Calculated properties

At the LAK on r2SCAN geometries level, a Ga atom (bonded to 5 O; to 4 O without the defect; 1.47 Å from the defect) at an O vacancy (charge +2; the missing O was bonded to 3 Ga; nearest metals Ga at 1.5 Å, Ga at 2.0 Å, Ga at 2.8 Å, Ga at 3.0 Å and Ga at 3.4 Å) in amorphous oxide of Ga and Zn in the atomic ratio 5:1 (remark: such values missed their lab check; a learned potential made the glass) shows a nuclear quadrupole coupling constant C_Q of ⁷¹Ga of -15.7 MHz.